First-principles data

Within HSE06 hybrid DFT, the (0 1 0) monoclinic ordered Ga₁.₅Al₀.₅NAs surface (space group Cm, no. 8) (8.9 Å film) is found to have an ionization potential of 4.99 eV.